{"compound": "Cl_Ni at the Σ5(210)[001] STGB in NiAl (CsCl structure)", "system": "boundary loaded with 1.36 solute atoms per nm²", "method": "PBEsol", "remark": "not checked against measurements", "segregation energy from the same sort of site in bulk NiAl (negative if bound) (most stable site) [eV]": -1.09}